DFT results

CuZr3S6 (space group Cm) was studied in DFT (r2SCAN), where its volume per atom equals 21 A^3/atom. Rb3Pd2Sc3Se10 (space group C2/m) (no spin) was studied in r2SCAN+rVV10, where its volume per atom equals 28 A^3/atom.